Calculations on MgAu2Sn [Fm-3m] with r²SCAN+rVV10 yield an average volume per atom of 19 A^3/atom. With vdW-DF-cx, we obtain for hexagonal perovskite cesium magnesium chloride an average volume per atom of 28 A^3/atom. With DFT-PBEsol, we obtain for Sr2CaPd3Si6 [C2/m, monoclinic] an average volume per atom of 20 A^3/atom. With PET-OMat-S (machine-learned potential), we obtain for NaK2AgO2 [I4/mmm, tetragonal] an average volume per atom of 22 A^3/atom.